Computed values

Calculations on Lu₃O₄I (space group No. 123) (on the lattice of Lu3O4At) with PBEsol yield a C33 of 84.02 GPa, a C44 of 1.65 GPa and a VRH Poisson's ratio of 0.346.
Calculations on YTi3N4 (space group P63/mmc) with r2SCAN yield a C33 of 497.0 GPa, a C44 of 179.8 GPa, a VRH Poisson's ratio of 0.222, a longitudinal sound velocity v_l (polycrystalline) of 9.230 km/s, a transverse wave speed c_T in a polycrystalline solid of 5.519 km/s and a Debye temperature from elastic wave velocities of 830.1 K.
Calculations on CsRbPdC₂ (space group No. 156) with HISS+SOC yield a C33 of 207.0 GPa, a C44 of 4.73 GPa and a VRH Poisson's ratio of 0.322.
Calculations on TaNbSn4 (space group I422) with PBEsol yield a C33 of 195.4 GPa, a C44 of 54.60 GPa, a VRH Poisson's ratio of 0.272, a longitudinal sound velocity v_l (polycrystalline) of 4.470 km/s, a transverse wave speed c_T in a polycrystalline solid of 2.502 km/s and a Debye temperature from elastic wave velocities of 296.6 K.
Calculations on Mg₄As₂N (space group No. 139) with r2SCAN yield a C33 of 153.6 GPa, a C44 of 23.14 GPa, a VRH Poisson's ratio of 0.312, a longitudinal sound velocity v_l (polycrystalline) of 5.884 km/s, a transverse wave speed c_T in a polycrystalline solid of 3.076 km/s and a Debye temperature from elastic wave velocities of 400.5 K.
Calculations on Ir₂PtAl₃ (space group No. 123) (on the lattice of Co2PtAl3) with PBEsol yield a C33 of 414.1 GPa, a C44 of 175.7 GPa, a VRH Poisson's ratio of 0.330, a longitudinal sound velocity v_l (polycrystalline) of 6.118 km/s, a transverse wave speed c_T in a polycrystalline solid of 3.079 km/s and a Debye temperature from elastic wave velocities of 444.6 K.
Calculations on CsHF₂ (space group No. 194) with Hartree-Fock yield a C33 of 23.72 GPa, a C44 of 0.92 GPa and a VRH Poisson's ratio of 0.413.
Calculations on Ti₂N₂Se (space group No. 194) with PBEsol yield a C33 of 237.9 GPa, a C44 of 71.06 GPa, a VRH Poisson's ratio of 0.323, a longitudinal sound velocity v_l (polycrystalline) of 6.874 km/s, a transverse wave speed c_T in a polycrystalline solid of 3.516 km/s and a Debye temperature from elastic wave velocities of 505.1 K.
With PBEsol, we obtain for CsInZnF₆ (space group No. 149) a C33 of 33.55 GPa, a C44 of 11.77 GPa, a VRH Poisson's ratio of 0.327, a longitudinal sound velocity v_l (polycrystalline) of 3.428 km/s, a transverse wave speed c_T in a polycrystalline solid of 1.736 km/s and a Debye temperature from elastic wave velocities of 217.3 K.
With PBEsol, we obtain for Hf3Zr3GeSi2 (space group P-62m) a C33 of 193.2 GPa, a C44 of 90.73 GPa, a VRH Poisson's ratio of 0.272, a longitudinal sound velocity v_l (polycrystalline) of 5.121 km/s, a transverse wave speed c_T in a polycrystalline solid of 2.868 km/s and a Debye temperature from elastic wave velocities of 355.6 K.
Calculations on CsKOsO₄ (space group No. 82) (on the lattice of CsRbOsO4) with PBEsol yield a C33 of 17.49 GPa, a C44 of 3.02 GPa, a VRH Poisson's ratio of 0.343, a longitudinal sound velocity v_l (polycrystalline) of 2.201 km/s, a transverse wave speed c_T in a polycrystalline solid of 1.076 km/s and a Debye temperature from elastic wave velocities of 121.0 K.
With r2SCAN, we obtain for FrCrSe₂ (space group No. 166) a C33 of 92.98 GPa, a C44 of 27.20 GPa, a maximum spin magnetic moment on a single atom of 3.181 μB, a VRH Poisson's ratio of 0.241, a longitudinal sound velocity v_l (polycrystalline) of 3.587 km/s and a transverse wave speed c_T in a polycrystalline solid of 2.095 km/s.
With LDA, we obtain for La₂Sb₂Te₃ (space group No. 166) a C33 of 61.41 GPa, a C44 of 12.66 GPa, a VRH Poisson's ratio of 0.336, a longitudinal sound velocity v_l (polycrystalline) of 2.712 km/s, a transverse wave speed c_T in a polycrystalline solid of 1.347 km/s and a Debye temperature from elastic wave velocities of 142.5 K.
With r2SCAN, we obtain for ZrIr₂Si₂ (space group No. 139) a C33 of 410.1 GPa, a C44 of 90.10 GPa, a VRH Poisson's ratio of 0.285, a longitudinal sound velocity v_l (polycrystalline) of 5.784 km/s, a transverse wave speed c_T in a polycrystalline solid of 3.173 km/s and a Debye temperature from elastic wave velocities of 422.2 K.
With PBEsol, we obtain for CaSnCl₆ (space group No. 148) (on the lattice of CaTiCl6) a C33 of 52.26 GPa, a C44 of 21.01 GPa, a VRH Poisson's ratio of 0.297, a longitudinal sound velocity v_l (polycrystalline) of 3.972 km/s, a transverse wave speed c_T in a polycrystalline solid of 2.133 km/s and a Debye temperature from elastic wave velocities of 243.9 K.
Calculations on RuCoPt₂Al₆ (space group No. 156) with HSE06 yield a C33 of 288.9 GPa, a C44 of 63.27 GPa, a VRH Poisson's ratio of 0.320, a longitudinal sound velocity v_l (polycrystalline) of 5.665 km/s, a transverse wave speed c_T in a polycrystalline solid of 2.917 km/s and a Debye temperature from elastic wave velocities of 394.0 K.
With r²SCAN+D3(BJ), we obtain for COS (space group No. 160) a C33 of 31.12 GPa, a C44 of 2.46 GPa and a VRH Poisson's ratio of 0.258.
Calculations on SnZnSe2 (space group P3m1) with rev-vdW-DF2 yield a C33 of 28.36 GPa, a C44 of 7.77 GPa and a VRH Poisson's ratio of 0.294.
Calculations on Sr₃Al₃Si₂VO₁₄ (space group No. 150) with PBEsol yield a C33 of 213.0 GPa, a C44 of 60.92 GPa, a VRH Poisson's ratio of 0.296, a longitudinal sound velocity v_l (polycrystalline) of 6.658 km/s, a transverse wave speed c_T in a polycrystalline solid of 3.587 km/s and a Debye temperature from elastic wave velocities of 516.9 K.
With BEEF-vdW, we obtain for KLaCl₄ (space group No. 123) a C33 of 41.08 GPa, a C44 of 7.59 GPa, a VRH Poisson's ratio of 0.303, a longitudinal sound velocity v_l (polycrystalline) of 3.928 km/s, a transverse wave speed c_T in a polycrystalline solid of 2.088 km/s and a Debye temperature from elastic wave velocities of 222.7 K.
Calculations on Sr₄PdCuZn₂ (space group No. 187) (on the lattice of Ba4PdCuZn2) with r²SCAN+D3(BJ) yield a C33 of 10.50 GPa, a C44 of 2.28 GPa, a VRH Poisson's ratio of 0.266, a longitudinal sound velocity v_l (polycrystalline) of 2.168 km/s, a transverse wave speed c_T in a polycrystalline solid of 1.224 km/s and a Debye temperature from elastic wave velocities of 121.7 K.
With PBEsol, we obtain for zircon-type YbVO₄ a C33 of 333.5 GPa, a C44 of 49.38 GPa, a VRH Poisson's ratio of 0.332, a longitudinal sound velocity v_l (polycrystalline) of 6.038 km/s, a transverse wave speed c_T in a polycrystalline solid of 3.030 km/s and a Debye temperature from elastic wave velocities of 435.0 K.
Calculations on Ca2MgZnN (space group P4/mmm) with SOGGA yield a C33 of 116.8 GPa, a C44 of 42.46 GPa, a VRH Poisson's ratio of 0.223, a longitudinal sound velocity v_l (polycrystalline) of 5.978 km/s, a transverse wave speed c_T in a polycrystalline solid of 3.572 km/s and a Debye temperature from elastic wave velocities of 433.9 K.
Calculations on Ni₂CuIn₄ (space group No. 166) (on the lattice of Ni2CuSn4) with PBEsol yield a C33 of 113.5 GPa, a C44 of 40.44 GPa, a VRH Poisson's ratio of 0.374, a longitudinal sound velocity v_l (polycrystalline) of 3.897 km/s, a transverse wave speed c_T in a polycrystalline solid of 1.747 km/s and a Debye temperature from elastic wave velocities of 222.4 K.